DFT results

compound & case & functional & H-C distance (forming bond) [Å] & H-C Mayer bond order (forming bond) \\
\hline
transition state of the gas-phase protolysis Ru(EtCp)(dmpd) + HCOOH → Ru(HCOO)(dmpd) + EtCpH & singlet path; EtCpH: 1-ethylcyclopentadiene, dmpd: 2,4-dimethylpentadienyl & ωB97X-D3(BJ) & 1.14 & 0.81 \\